Calculated properties

Compound; Case; Theory; Remark; Quadrupole coupling C_Q of ¹⁷O [MHz]; Field-gradient asymmetry η
reduced-density amorphous InGaZnO4 (ρ = 5.53 g cm⁻³); "O atom (of a hydroxyl; neighbours Zn at 2.02 Å (which has 4 O), Zn at 2.06 Å (4 O), Zn at 2.10 Å (4 O); H at 0.972 Å; 0.97 Å from the defect) at interstitial H (charge -1; as a hydroxyl; nearest metals Zn at 2.4 Å, Zn at 2.5 Å, Zn at 2.6 Å, In at 3.3 Å and Ga at 3.4 Å)"; DFT-r2SCAN; "such values missed their lab check; a learned potential made the glass; it may ionize in a larger cell; metals trap two of the electrons, and in HSE06 such forms are almost never as stable as charge +1; includes a lasting rearrangement of the glass"; -6.21; 0.41